PBEsol predicts that hexagonal Mn$_2$B$_3$ [P6$_3$/mmc, #194] has a D(E) averaged from about 0.2 eV below to about 0.2 eV above E$_F$ of 0.516 states/eV per atom. WC gives tetragonal SrRh$_2$SiGe [I4mm, #107] a D(E) averaged from about 0.2 eV below to about 0.2 eV above E$_F$ of 0.311 states/eV per atom. r2SCAN gives orthorhombic GdCu$_2$ [Imma, #74] (ε$_{biax}$ = +3% in the (001) plane, all other strains zero) a D(E) averaged from about 0.2 eV below to about 0.2 eV above E$_F$ of 0.671 states/eV per atom, a DOS spin polarization near E$_F$ of 12.32 %, a largest on-site spin moment of 7.201 Bohr magnetons, a strain energy E$_s$ of 16.87 meV per atom and an average in-plane stress (tensile positive) of 4.632 GPa. PBEsol gives SrRhH6 [R-3m] a D(E) averaged from about 0.2 eV below to about 0.2 eV above E$_F$ of 0.689 states/eV per atom. PBEsol predicts that tetragonal Sc$_4$Au$_3$Cu [P4/mmm, #123] (biaxial ε$_∥$ = -0.75%, (001) plane) has a D(E) averaged from about 0.2 eV below to about 0.2 eV above E$_F$ of 0.746 states/eV per atom and an average in-plane stress (tensile positive) of -1.158 GPa. r2SCAN+D3(BJ) predicts that monoclinic TaW$_2$S$_4$Se$_2$ [Cm, #8] has a D(E) averaged from about 0.2 eV below to about 0.2 eV above E$_F$ of 0.334 states/eV per atom. WC predicts that MnPd6In [P4/mmm] has a D(E) averaged from about 0.2 eV below to about 0.2 eV above E$_F$ of 0.862 states/eV per atom, a DOS spin polarization near E$_F$ of 2.21 % and a largest on-site spin moment of 3.630 Bohr magnetons. r2SCAN gives Co3PtCu4 [P2/m] (-0.8% biaxial strain in the (001) plane) a D(E) averaged from about 0.2 eV below to about 0.2 eV above E$_F$ of 0.620 states/eV per atom, a DOS spin polarization near E$_F$ of -54.00 %, a largest on-site spin moment of 1.968 Bohr magnetons, a strain energy E$_s$ of 0.737 meV per atom and an average in-plane stress (tensile positive) of -1.003 GPa. AM05 gives trigonal CdZn$_2$BiSb [P$\bar{3}$m1, #164] a D(E) averaged from about 0.2 eV below to about 0.2 eV above E$_F$ of 0.335 states/eV per atom. LDA predicts that tetragonal TaTi$_4$W$_5$ [P4/mmm, #123] has a D(E) averaged from about 0.2 eV below to about 0.2 eV above E$_F$ of 1.454 states/eV per atom. LDA gives cubic Rb$_2$NbCl$_6$ [Fm$\bar{3}$m, #225] a D(E) averaged from about 0.2 eV below to about 0.2 eV above E$_F$ of 1.098 states/eV per atom. SCAN+rVV10 gives tetragonal Ni$_5$Co$_2$Sn [I4/mmm, #139] (at a pressure of 10 GPa) a D(E) averaged from about 0.2 eV below to about 0.2 eV above E$_F$ of 0.738 states/eV per atom, a DOS spin polarization near E$_F$ of -51.32 % and a largest on-site spin moment of 1.946 Bohr magnetons. PBEsol predicts that monoclinic CoAg$_3$Cu$_4$ [P2/m, #10] has a D(E) averaged from about 0.2 eV below to about 0.2 eV above E$_F$ of 0.594 states/eV per atom, a DOS spin polarization near E$_F$ of -49.74 %, a modulus of rigidity (Hill average) of 52.37 GPa, an E$_{Hill}$ of 140.6 GPa, a largest on-site spin moment of 1.570 Bohr magnetons and a VRH Poisson's ratio of 0.343. PBEsol gives TiSi2-type TiGe$_2$ (-1.5% strain applied along the [010] axis) a D(E) averaged from about 0.2 eV below to about 0.2 eV above E$_F$ of 0.359 states/eV per atom, a strain energy E$_s$ of 3.264 meV per atom and a uniaxial stress (+ tensile, − compressive) of -4.123 GPa. PBEsol+U+SOC gives trigonal Pu$_2$O$_2$Te [P$\bar{3}$m1, #164] (remark: doubtful) a D(E) averaged from about 0.2 eV below to about 0.2 eV above E$_F$ of 0.061 states/eV per atom. r2SCAN gives orthorhombic BeHgCuS$_3$ [Imm2, #44] a D(E) averaged from about 0.2 eV below to about 0.2 eV above E$_F$ of 0.372 states/eV per atom. PBEsol predicts that trigonal YAlSi$_2$ [P$\bar{3}$m1, #164] has a D(E) averaged from about 0.2 eV below to about 0.2 eV above E$_F$ of 0.275 states/eV per atom. PBEsol gives tetragonal HfZrC$_2$ [P4/mmm, #123] a D(E) averaged from about 0.2 eV below to about 0.2 eV above E$_F$ of 0.141 states/eV per atom. LDA gives Sn2SSe3 [P3m1] (on the lattice of W2SSe3) a D(E) averaged from about 0.2 eV below to about 0.2 eV above E$_F$ of 0.524 states/eV per atom. r2SCAN predicts that cubic CaMg$_2$La [Fm$\bar{3}$m, #225] has a D(E) averaged from about 0.2 eV below to about 0.2 eV above E$_F$ of 0.858 states/eV per atom and an average v$_F$ of 3.859 10⁵ m/s. PBEsol predicts that monoclinic Ni$_2$ZrTi [C2/m, #12] (at a pressure of 5 GPa) has a D(E) averaged from about 0.2 eV below to about 0.2 eV above E$_F$ of 0.676 states/eV per atom. r2SCAN gives orthorhombic Rh$_4$Pt$_3$ [Imm2, #44] a D(E) averaged from about 0.2 eV below to about 0.2 eV above E$_F$ of 1.547 states/eV per atom. PBEsol gives Ta4Sb2AsP [P-3m1] (on the lattice of Hf4Sb2AsP) a D(E) averaged from about 0.2 eV below to about 0.2 eV above E$_F$ of 0.612 states/eV per atom, a modulus of rigidity (Hill average) of 35.49 GPa, an E$_{Hill}$ of 95.35 GPa, a C$_{11}$ of 134.3 GPa, a C$_{12}$ of 75.87 GPa and a C$_{13}$ of 90.36 GPa. vdW-DF-C09 predicts that Mo2Hf2C3 [R3m] has a D(E) averaged from about 0.2 eV below to about 0.2 eV above E$_F$ of 0.487 states/eV per atom.